formula	symmetry	system	method	specific surface energy [J m-2]
strontium aluminum nitride Sr3Al3N5	P-1, #2	(21-2) facet	DFT (r2SCAN)	1.19
HoGa intermetallic	Cmcm, #63	(010) facet	r²SCAN+rVV10	1.06
Ca3Pd2Ga2 intermetallic	Pbcm, #57	(210) facet	DFT (r2SCAN)	0.92
La4Ce7O20	P-1	(112) surface	DFT (r2SCAN)	0.80